DFT results

LiLuF4 (lithium lutetium fluoride) (space group I41/a) by hybrid DFT (HSE06) => onset of strong absorption (10 per μm) 10.87 eV, reflectance at 589 nm 3.569 %, refractive index at 589 nm 1.466, extinction coefficient at 589 nm 0.000, refractive index at 193 nm 1.534, extinction coefficient at 193 nm 0.000 [measured: refractive index 1.468 (scheelite, at 632.8 nm, in the basal plane, 300 K)]
MnFe3Pt (space group I4mm) by TASK => magnetic moment 2.52 μB/atom